Mg1 Ni4 O8 (R3̄m) was studied in r2SCAN+U, where its magnetic moment equals 0.0 μB/atom.